| Crystal | Space group | System | Method | Remark | Result |
|---|---|---|---|---|---|
| V_O–H complex near the Si(001)/SiO2 interface | - | 1.1 angstroms inside the SiO2 (amorphous) from interface 1 | r²SCAN | one site in one model; shallow levels aren't counted | stable charge across the gap of Si 1 e |
| Ga_Hf near the a-HfO2/a-InGa3Zn2O8 interface | - | d = 6.1 Å from interface 1 into a-HfO2, local coordination 7 × O | HSE | one site in one model | net spin moment (charge state +2) 1 μB; length of the Ga atom's shortest bond, to O (charge state +2) 1.884 Å; intrinsic atomic orbital (IAO) charge of the Ga atom (charge state +2) 1.08 e; largest Hirshfeld spin of one atom, on O (charge state +2) 0.63 μB |
| amorphous In-Ga-Zn oxide (In:Ga:Zn = 3:2:1) | - | Ga atom (with a share of the trapped electrons; neighbours O at 1.92, 1.95 and 2.04 Å; nearest metal In at 2.70 Å; 4.02 Å from the defect) at interstitial H (charge -1; as a hydroxyl; nearest metals Ga at 2.3 Å, In at 2.3 Å, In at 2.6 Å, In at 2.9 Å and Ga at 2.9 Å) | LAK ΔSCF on r²SCAN geometries | not checked against measurements; a learned potential made the glass; it may ionize in a larger cell; metals trap two of the electrons, and in HSE06 such forms are almost never as stable as charge +1; without the cell's charged background, about 0.2 eV higher per unit of positive charge | core-level Ga 2p binding-energy shift (relative to its element's mean in the defect-free film) -0.80 eV |
| water-induced Si–O bond rupture in a low-κ organosilicate modeled as a Si(CH3)(OH)2-OSiH3 cluster in aqueous solution | - | 6 additional explicit water molecules, pure water, associative mechanism | PBE0-D3(BJ)/SMD//B3LYP-D4 | this method missed its lab check | Gibbs energy barrier at 25 °C (largest rise from the reactants or any minimum reached first) 91.9 kJ/mol; log10 of the Eyring rate per bond in s⁻¹ (25 °C, in pure water) -3.3 |
| β-Ga2O3 | C2/m | calcium substituting for gallium complexed with a vacancy on the oxygen sublattice, O site: 3-fold Ga coordination, mean distance 1.91 Å, Ga site: 6-fold O coordination, mean distance 2.00 Å, net moment 0 μB (q = +1) and 1 μB (q = 0) | HISS | one charge is never the lowest (negative U); one vibration describes it poorly; the host also self-traps holes; such barriers missed their lab check, and real ones can be far lower | classical capture barrier from the configuration-coordinate curves (hole capture at charge 0) 1.00 eV |
| reaction Ru(acac)2(CO)2* → Ru(acac)(CO)2* + acac* on Ru(0001) precovered with 5.0 H per nm² | - | 1.59 nm² cell, acac: acetylacetonate | harmonic transition-state theory on r²SCAN+rVV10//rev-vdW-DF2 | the same calculation in rev-vdW-DF2 missed its lab check on clean surfaces' barriers; the search may have missed a lower arrangement of the layer; DFT didn't follow the whole path; may be too fast, as any rise to the separated fragments isn't counted | log10 of the forward rate constant in s⁻¹ (200 °C) 6.0; log10 of the forward rate constant in s⁻¹ (300 °C) 7.3; log10 of the forward rate constant in s⁻¹ (400 °C) 8.2; log10 of the reaction probability per collision from the gas (300 °C, if the layer doesn't block it) 0.0 |
| Ti5Si3 | P63/mcm | Cd migration by the interstitial mechanism | r²SCAN | not checked against measurements; a structure wasn't relaxed in its final electronic state | migration barrier (along [001]) 1.20 eV; upper bound on the migration barrier (in all three dimensions) 4.22 eV; solution energy at the highest saddle (against bulk Cd) 3.72 eV; energy of the true interstitial above the lowest form, where it takes a host atom's site 0.50 eV; migration barrier as a true interstitial, never resting on a host atom's site 0.71 eV |
| (0001)-oriented wurtzite Al0.67Sc0.33N between shorted (110)-oriented molybdenum electrodes | - | 8 cation planes thick, ordered alloy with zigzag chains of the rarer cation, bcc Mo strained to fit the film, abrupt single-domain model, with 1/3 N removed for each outermost cation at its top interface, polarized toward the top interface | r²SCAN+rVV10 | not checked against measurements | out-of-plane electric field in the film (negative if it opposes the polarization) -0.3 MV/cm |